Simulation summary

HSE06 run on Hg4Zn3Cd3S6Te4 (Cm) (remark: doubtful: it includes the strain energy of another functional's geometry) finished: Hg2Cd3S3Te2–Hg2Zn3S3Te2 mixing energy (R3m endmembers as reference) = 1.647 meV per atom
HSE06 run on Hg4ZnCd5S6Te4 (Cm) (remark: doubtful: it includes the strain energy of another functional's geometry) finished: Hg2Cd3S3Te2–Hg2Zn3S3Te2 mixing energy (R3m endmembers as reference) = -9.847 meV per atom